r2SCAN on HSE06 geometries gives a complex of an yttrium dopant on an aluminum site and a zinc dopant on an aluminum site in α-Al2O3 (+2 charge state, S = 3/2, symmetry close to C1) (remark: the ground state is unsure) a net unpaired spin on all aluminum atoms combined of -0.06 electrons, a net unpaired spin on all oxygen atoms combined of 3.00 electrons, a net unpaired spin on all yttrium atoms combined of 0.01 electrons and a net unpaired spin on all zinc atoms combined of 0.05 electrons.